Simulation summary

Calculations on gaseous SiCl3(NCO)⁺ (doublet, cation of: trichloro(isocyanato)silane) with ωB97X-D3(BJ) yield a highest chlorine atomic spin population (Hirshfeld) of 0.29 and a Hirshfeld spin population on the isocyanato ligand of 0.70.
With ωB97X-D3(BJ), we obtain for gaseous TiCl3(OCH2CF3)⁻ (doublet, anion of: trichloro(2,2,2-trifluoroethoxo)titanium) a highest chlorine atomic spin population (Hirshfeld) of 0.04 and a Hirshfeld spin population on the 2,2,2-trifluoroethoxo ligand of 0.01.